Calculated properties

crystal, system, functional, remark, "log10 of the reaction probability per collision from the gas (300 °C, if the layer doesn't block it)"
the reaction Rh(acac)(cod)* → Rh(cod)* + acac* on Rh(111) precovered with 7.6 O per nm², "1.57 nm² cell, acac: acetylacetonate, cod: 1,5-cyclooctadiene", harmonic transition-state theory on optB88-vdW//rev-vdW-DF2, "the same calculation in rev-vdW-DF2 missed its lab check on clean surfaces' barriers; the layer has a lower arrangement that the search missed; the layer rearranges into a higher form than its reference, and a lower one may exist; the search may have missed a lower arrangement of the layer; may be too fast, as any rise to the separated fragments isn't counted", 0.0